First-principles data

| Compound | System | Method | Remark | Result |
|---|---|---|---|---|
| amorphous HfO2 with 6.7 OH per nm² | S atom (bonded to H and C, and to Hf of the surface) of intact adsorbed BuSH, coverage 0.84 per nm² | PBEsol ΔSCF on r2SCAN+rVV10 geometries | its lab check passed, but had no case like this; one small patch, and a learned potential made the glass | EB(S 2p3/2) (adsorbate-free surface E_vac = 0, calibrated to one experimental line) 168.13 eV |
| amorphous Al2O3 with 7.2 OH per nm² | S atom (bonded to 3 O and C) of intact adsorbed MeSO3H, coverage 0.90 per nm² | HSE06 ΔSCF on r2SCAN+rVV10 geometries | its lab check passed, but had no case like this; one small patch, and a learned potential made the glass; the surface is metastable, as it has a lower form; at best metastable, as a reacted form is lower | EB(S 2p3/2) (adsorbate-free surface E_vac = 0, calibrated to one experimental line) 174.57 eV |
| Si-terminated bare CoSi2(111) surface (outermost trilayer Si-Co-Si) | S atom (bonded to H and C, and to Co of the surface) of intact adsorbed MeSH, areal coverage of 0.91 per square nanometer | r2SCAN ΔSCF on r2SCAN+rVV10 geometries | its lab check passed, but had no case like this | binding energy Eb of the sulfur 2p3/2 level with respect to the Fermi energy after calibration to one experimental line 163.68 eV |
| clean (001) face of TiSi2 in the C54 structure | S atom (in F3S; bonded to 3 F, and to Si of the surface) of reacted SF6 (split into F3S (on Si) and 3 × F (on Ti)), areal coverage of 0.64 per square nanometer | r2SCAN ΔSCF on r2SCAN+rVV10 geometries | its lab check passed, but had no case like this; the thin slab distorts; the surface is metastable, as it has a lower form; other products may be lower | binding energy Eb of the sulfur 2p3/2 level with respect to the Fermi energy after calibration to one experimental line 166.55 eV |
| bare TiN(100) surface | S atom (in F2S, which has no bond to the surface; bonded to 2 F) of reacted SF6 (split into F2S (with no bond to the surface) and 4 × F (on Ti)), areal coverage of 0.86 per square nanometer | r2SCAN ΔSCF on r2SCAN+rVV10 geometries | its lab check passed, but had no case like this; other products may be lower; a charge-transfer final state, so the main line may lie higher | binding energy Eb of the sulfur 2p3/2 level with respect to the Fermi energy after calibration to one experimental line 164.82 eV |
| clean (0001) surface of ruthenium | S atom (bonded to 3 Ru of the surface) of adsorbed atomic S, areal coverage of 0.99 per square nanometer | PBEsol ΔSCF on r2SCAN+rVV10 geometries | - | binding energy Eb of the sulfur 2p3/2 level with respect to the Fermi energy after calibration to one experimental line 161.70 eV |
| adsorbate-free Si(100) with buckled Si-Si dimers in a p(2×2) arrangement | S atom (bonded to H and C, and to Si of the surface) of intact adsorbed MeSH, areal coverage of 0.85 per square nanometer | r2SCAN ΔSCF on r2SCAN+rVV10 geometries | its lab check passed, but had no case like this; at best metastable, as a reacted form is lower | EB(S 2p3/2) (adsorbate-free surface E_vac = 0, calibrated to one experimental line) 169.41 eV |
| gaseous methanethiol (MeSH) | S atom (bonded to H and C), isolated gas-phase molecule | r2SCAN ΔSCF on r2SCAN+rVV10 geometries | - | sulfur 2p3/2 ionisation energy referred to the vacuum level and calibrated against one measured line 169.46 eV; EB(S 2p3/2) − EB(S 2p3/2 of S bonded to 2 H in gas-phase H2S) -0.74 eV; S 2p3/2 binding-energy shift excluding final-state relaxation, relative to S coordinated to 2 H in gaseous H2S -0.34 eV; final-state relaxation contribution to the S 2p3/2 chemical shift from sulfur bonded to 2 hydrogen atoms in the free H2S molecule -0.40 eV |